First-principles data

- hexagonal ReB<sub>2</sub>: DFT-r2SCAN perceptual lightness L* 72, CIE a* -4, CIE b* -5, chroma C* 6
- Sc2RuAuC in P4/mmm: DFT-r2SCAN perceptual lightness L* 74, CIE a* 2, CIE b* 4, chroma C* 5
- tetragonal HfPd<sub>14</sub>Zn in P4/mmm, No. 123: DFT-r2SCAN perceptual lightness L* 83, CIE a* 2, CIE b* 4, chroma C* 5
- monoclinic BaMg<sub>9</sub>Al<sub>3</sub> in C2/m, No. 12: DFT-r2SCAN perceptual lightness L* 91, CIE a* 0.00, CIE b* 0.00, chroma C* 0.00
- tetragonal Ti<sub>3</sub>TaCo<sub>2</sub> in P4/mmm, No. 123: DFT-r2SCAN perceptual lightness L* 77, CIE a* 2, CIE b* -1, chroma C* 3
- tetragonal HoIrSi<sub>3</sub> in I4mm, No. 107: DFT-r2SCAN perceptual lightness L* 78, CIE a* 2, CIE b* 0.00, chroma C* 2
- orthorhombic ordered Ta<sub>0.5</sub>Nb<sub>0.5</sub>VNi in Amm2, No. 38: DFT-r2SCAN perceptual lightness L* 82, CIE a* 1, CIE b* 0.00, chroma C* 1
- YSn2Se4 in Cmcm: r2SCAN+rVV10 perceptual lightness L* 72, CIE a* -7, CIE b* -1, chroma C* 7
- orthorhombic Cu<sub>4</sub>AlSi in Cmcm, No. 63: DFT-r2SCAN perceptual lightness L* 83, CIE a* -2, CIE b* 5, chroma C* 6
- tetragonal La<sub>4</sub>Cu<sub>2</sub>O in I4/mmm, No. 139: DFT-r2SCAN perceptual lightness L* 79, CIE a* -3, CIE b* 6, chroma C* 7
- orthorhombic MgZrAuIn in Pmmm, No. 47: DFT-r2SCAN perceptual lightness L* 72, CIE a* 3, CIE b* 5, chroma C* 6
- La3CuAl4 in Pmmn: DFT-r2SCAN perceptual lightness L* 81, CIE a* -3, CIE b* 1, chroma C* 3
- SrPdPtSn2 in P4/nmm: DFT-r2SCAN perceptual lightness L* 84, CIE a* -3, CIE b* 14, chroma C* 14
- monoclinic Zr<sub>6</sub>Sb<sub>2</sub>N in C2/m, No. 12: DFT-r2SCAN perceptual lightness L* 78, CIE a* 0.00, CIE b* 4, chroma C* 4
- Mg5Sn2 in Cmcm: DFT-r2SCAN perceptual lightness L* 85, CIE a* 0.00, CIE b* -3, chroma C* 3
- tetragonal La<sub>2</sub>Pt<sub>2</sub>Bi in P4/mbm, No. 127: r2SCAN+rVV10 perceptual lightness L* 74, CIE a* 3, CIE b* -3, chroma C* 4